Calculated properties

We ran PBEsol+DMFT on GaNiZn [Imma] and found that its largest lasting moment of a d shell in the paramagnet is 0.043 μB, its largest instantaneous moment of a d shell is 0.943 μB and its mass enhancement of the quasiparticles is 1.136.
We ran PBEsol+DMFT on GaPtTi [P63/mmc] and found that its largest lasting moment of a d shell in the paramagnet is 0.329 μB, its largest instantaneous moment of a d shell is 1.678 μB and its mass enhancement of the quasiparticles is 1.239.